r²SCAN+SOC predicts that HfSc5Au8 (Cmmm) (remark: doubtful: it includes the strain energy of another functional's geometry) has a mixing energy relative to Sc3Au4 and Hf3Au4 in the I4/mmm structure of 23.65 meV/atom.